First-principles data

With r2SCAN meta-GGA, we obtain for a N-on-O substitution (site 2 of 4) in HfZrO4 (HZO) (#7) (with 6.25% nitrogen) a theoretical widest gap near the Fermi level of 2.869 eV and a theoretical gap between filled and empty levels of 1.193 eV.
Calculations on NbAs (niobium arsenide) (#109) with r2SCAN meta-GGA (remark: doubtful: it includes the strain energy of another functional's geometry) yield a formation energy of -0.80 eV/atom.
With r²SCAN+D3(BJ), we obtain for a sheet of La2TeI2 (R-3m) (1 layer) a density of states within about 0.2 eV of the Fermi level of 0.456 states/eV per atom.
With MACE-MPA-0 (machine-learned potential), we obtain for Co3PdAg5Sn3 (#156) a formation energy of 0.10 eV/atom.
Calculations on a Hf-on-Zr substitution in ZrSiC2 (#160) (1 of 7 replaced) with HSE06@PBE yield a theoretical widest gap near the Fermi level of 1.944 eV and a theoretical gap between filled and empty levels of 1.944 eV.
Calculations on BiSbSeTe2 (#160) with PBEsol+D3(BJ) yield a volume of 29.0 Å³/atom.
Calculations on a (010)-oriented film of GaAl2P3 (t_film ≈ 12 Å, surface ∥ parent {110}_cubic) with PBE+D3 yield an ionization energy of 5.57 eV.
With HSE06 hybrid DFT, we obtain for a (0001)-oriented film of Al2O3 (alumina) (~9 Å thick) a theoretical band gap of 6.47 eV.
Calculations on Sc4AlN5 (#71) with DFT (PBEsol) yield a volume of 10.7 Å³/atom.
With DFT (PBEsol), we obtain for a (11-20)-oriented film of AlCu (~8 Å thick) a lattice constant a of 4.040 Å, a lattice constant b of 4.768 Å, a mean distance to the nearest neighbour of 2.479 Å and a height between the outermost atoms of 7.033 Å.
With optB86b-vdW, we obtain for a (11-20)-oriented surface of CuPt-ordered InGaSb2 (slab thickness = 8.9 Å) a theoretical smallest direct gap of 0.820 eV. Experiment gives bulk Ga0.5In0.5Sb (alloy, F-43m) a band gap of 0.34 eV.
Calculations on a (100)-oriented surface of PtBi2 (platinum dibismuthide) (#139) (slab thickness = 8.5 Å) with DFT (PBE) yield a mean distance to the nearest neighbour of 2.882 Å, a distance between the film's outermost nuclei of 6.707 Å and a shortest distance between two atoms of 2.750 Å.
With DFT (PBEsol), we obtain for a Mg-on-In substitution in Y2ScInN4 (#12) (1 of 4 replaced) a substitution energy of -0.74 eV.
Calculations on SnPt2Se6 (#164) with rSCAN yield a density of states within about 0.4 eV of the Fermi level of 0.120 states/eV per atom.
Calculations on Hf3AsPS3 (#174) with DFT (PBEsol) yield a density of states within about 0.4 eV of the Fermi level of 0.191 states/eV per atom and a highest zone-centre vibration of the computed cell of 396.4 cm⁻¹.
Calculations on an Au-on-Pd substitution in PdNiZn2 (#47) (1 of 8 replaced) with DFT (PBE) yield a substitution energy of 0.70 eV.